Calculated properties

crystal & symmetry & case & measured & theory & remark & result \\
\hline
(010) ferroelectric sodium nitrite surface & - & thickness t = 11.0 Å & - & HSE06@PBE & - & electron affinity 3.60 eV \\
zinc-blende gallium antimonide & - & neutral Sb$_{\mathrm{i}}$, supercell of 32 atoms & - & DFT-PBE & - & maximum displacement of a host atom from its unrelaxed position 2.128 Å \\
(010) TiMo$_3$N$_2$ surface & Imm2, no. 44 & thickness t = 6.3 Å & - & DFT-r2SCAN & - & avg. NN distance r$_{NN}$ 2.055 Å; film thickness measured between the outermost atomic centers 4.543 Å; closest atom–atom distance 2.002 Å \\
Mn$_2$PtNi$_9$ & Cmmm, no. 65 & - & - & DFT-PBE & - & magnetic moment per atom 0.94 μB per atom \\
rock-salt magnesium oxide & - & neutral Li$_{\mathrm{i}}$, supercell of 54 atoms & undoped MgO (Fm-3m): band gap = 7.6 eV & rVV10 & - & theoretical width of the largest electronic gap close to E$_F$ 4.481 eV; theoretical HOMO-LUMO gap 0.000 eV \\
Co2Pd & - & (110) film, about 7 Å thick ({100} on the underlying cubic axes) & - & DFT-PBE & - & theoretical band gap 0.00 eV \\
(11$\bar{2}$0) ordered Cd$_{0.5}$Hg$_{0.5}$S surface & P3m1, no. 156 & thickness t = 6.2 Å & - & DFT-PBE & - & VBM depth below vacuum 5.90 eV \\
AlF3 & Pm-3m & Zn substituting for Al, 11.1% Zn & - & DFT-PBEsol & - & total magnetization of the cell 1 Bohr magnetons; maximum site-projected spin moment 0.188 Bohr magnetons \\
Ta$_3$Nb$_3$As$_2$P$_4$ & Cm, no. 8 & Hf$_{\mathrm{Ta}}$ (site 2 of 3), with 16.7% hafnium & - & DFT-PBE & - & a 12.08 Å; b 3.380 Å; length of lattice vector c 10.21 Å; average bond length at the dopant site (6 nearest neighbors) 2.610 Å; volume change per atom 1.033 % \\
YSc$_3$In$_3$N$_7$ & R3m, no. 160 & - & - & PET-OMat-S (machine-learned potential) & - & incompressibility 173 GPa \\
β-brass (CuZn) & Pm-3m & (110) surface, 4.2 Å film & - & PET-OMat-S (machine-learned potential) & - & surface energy γ 1.07 J/m² \\
WMoSTe$_3$ & P3m1, no. 156 & neutral V$_{\mathrm{Mo}}$, 24-site supercell, all Δμ = 0 relative to the elemental phases & - & DFT-PBE & doubtful: it includes the strain energy of another functional's geometry & E$_{form}$ 2.54 eV \\
NbMo$_2$ & Fmmm, no. 69 & - & - & DFT-PBEsol & - & cell volume per atom 16.0 Å³/atom \\
CdMgAl$_3$GaO$_8$ & R3m, no. 160 & - & - & DFT-PBEsol & - & heat of formation -2.59 eV/atom \\
rhombohedral tricalcium silicate & R3m, no. 160 & As$_{\mathrm{O}}$ (site 1 of 9), 1/15 substitution & - & DFT-PBEsol & - & substitution energy 7.43 eV \\
(110) TiCo surface & Pm$\bar{3}$m, no. 221 & thickness t = 10.4 Å & - & DFT-PBEsol & doubtful & magnetic moment per atom 0.02 μB per atom \\
(001) FeCo$_2$ surface & Cmcm, no. 63 & thickness t = 4.1 Å & - & DFT-PBEsol & - & magnetic moment per atom 2.00 μB per atom \\
VSnS$_2$Se$_2$ & Pm, no. 6 & - & - & DFT (LDA) & - & DOS near E$_F$ (about ±0.2 eV) 0.530 states/eV per atom; near-E$_F$ spin polarization 21.64 %; maximum site-projected spin moment 0.488 Bohr magnetons \\
ordered InSe$_{0.5}$S$_{0.5}$ & P$\bar{3}$m1, no. 164 & 2D form, number of layers: 2 & - & PBE+D3(BJ) & - & theoretical E$_g$^dir 1.275 eV \\
gold(I) bromide & P4$_2$/ncm, no. 138 & 2D form, number of layers: 4 & - & rev-vdW-DF2 & - & VBM depth below vacuum 5.49 eV \\
HfNbCN & P4/mmm, no. 123 & - & - & DFT-PBE & - & heat of formation -1.13 eV/atom \\
Ga$_3$B$_3$As$_2$N$_4$ & Cm, no. 8 & - & - & DFT-PBEsol & doubtful: the cell and its end members may not have kept one structure & alloy formation enthalpy from the P3m1 parent compounds GaBN$_2$ and GaBAs$_2$ 255.8 meV per atom \\
ordered W$_{0.5}$Mo$_{0.5}$Te$_2$ & Pmn2$_1$, no. 31 & 2D form, number of layers: 2 & - & r2SCAN+D3(BJ) & - & cleavage energy 0.43 J/m² \\
Sb2Te3 & R-3m & sheet, 1 layer & - & PET-MAD-S 1.6+D3(BJ) (machine-learned potential) & - & cleavage energy 0.36 J/m² \\
molybdenum diselenide & - & 2D form & - & DFT-PBEsol & - & VBM depth below vacuum 5.40 eV \\
(110) PdNiSi$_2$ surface & P2$_1$/m, no. 11 & thickness t = 8.6 Å & - & DFT (LDA) & - & work function φ 4.88 eV \\
ordered Ga$_{0.4}$Al$_{0.6}$Sb & Imm2, no. 44 & - & - & DFT-r2SCAN & - & a 4.363 Å; b 21.80 Å; length of lattice vector c 6.158 Å \\
Pt$_3$SSe$_5$ & P3m1, no. 156 & neutral O$_{\mathrm{i}}$, supercell of 36 atoms & - & DFT-r2SCAN & - & DOS near E$_F$ (about ±0.4 eV) 0.174 states/eV per atom \\
Cd$_8$SeS$_3$Te$_4$ & P3m1, no. 156 & - & - & DFT-PBEsol & - & Debye temperature Θ$_D$ from the average sound velocity 160.2 K \\
Cr$_2$MoS$_6$ & C2/m, no. 12 & 2D form, number of layers: 2 & - & DFT-r2SCAN & - & DOS near E$_F$ (about ±0.2 eV) 0.472 states/eV per atom; near-E$_F$ spin polarization 26.95 %; maximum site-projected spin moment 1.845 Bohr magnetons \\
NbWS$_4$ & P$\bar{6}$m2, no. 187 & P$_{\mathrm{S}}$ (next to 3 Nb), 1/16 substitution & - & MACE-MPA-0 (machine-learned potential) & doubtful: it includes the strain energy of another functional's geometry & substitution energy 1.89 eV \\
(11$\bar{2}$0) In$_2$AlAs$_2$Sb surface & P3m1, no. 156 & thickness t = 4.3 Å & - & DFT-PBE & doubtful: it includes the strain energy of another functional's geometry & surface energy γ 0.31 J/m² \\